Task: estimate the r²SCAN+rVV10 result for polar orthorhombic (Pca21) HfO2 with Si on 6.25% of the cation sites ((001) film at +1% biaxial strain, one quasi-random Hf30Si2O64 cell) (remark: the polar phase is strongly distorted).
Answer: effective coordination number of silicon 4.9, average bond length of Si 1.758 Å, effective coordination number of hafnium 6.3, average bond length of Hf 2.117 Å, effective coordination number of oxygen 3.0 and average bond length of O 2.074 Å